Computed values

With DFT (PBEsol), we obtain for AlPdSr [P-62m] an incompressibility of 65 GPa.
Calculations on AlGaPSb [Pm] with MACE-MPA-0 (machine-learned potential) yield a V/N of 25 Å³ per atom.
Calculations on 4H-SiC (+3% shear strain between [1-100] and [11-20]) with HSE06 hybrid DFT yield an electron band mass of 0.34 m₀. Measurements on unstrained SiC (4H, P63mc) find an electron mass of 0.36 m_e (conductivity).
Calculations on H-phase AlTi2C (+3% biaxial strain in the (10-10) plane) with r2SCAN+rVV10 yield a mean density of states in a window of roughly ±0.2 eV centred on EF of 0.334 states/eV per atom.